r²SCAN-D4//ωB97X-D3(BJ) gives gaseous Rh(allyl)(CO)2 (name: (allyl)dicarbonylrhodium) (remark: not checked against measurements) a vertical ionisation energy (VIE) of 8.16 eV, an adiabatic IP of 8.06 eV, an AEA of 0.60 eV and an anion VDE of 1.16 eV. PBE0-D3(BJ)//ωB97X-D3(BJ) predicts that gaseous S(O)H (name: hydridooxosulfur) (remark: not checked against measurements) has a vertical ionisation energy (VIE) of 10.34 eV, an adiabatic IP of 10.22 eV, an electron affinity (vertical) of 1.00 eV and an anion VDE of 1.23 eV. CCSD(T)//ωB97X-D3(BJ) predicts that gaseous SnH2(PH3) (name: dihydrido(phosphine)tin) (remark: not checked against measurements) has a vertical ionisation energy (VIE) of 8.05 eV, an adiabatic IP of 7.52 eV, an adiabatic EA with the anion optimized to a complex of weakly interacting fragments of 0.72 eV and a VDE of the anionic complex of weakly interacting fragments of 1.29 eV. B2GP-PLYP-D3(BJ)//ωB97X-D3(BJ) predicts that gaseous IrBr(CO)2 (name: bromodicarbonyliridium) (remark: not checked against measurements) has a vertical ionisation energy (VIE) of 9.63 eV, an adiabatic IP of 9.48 eV, an electron affinity (vertical) of 1.74 eV, an AEA of 2.22 eV and an anion VDE of 2.74 eV.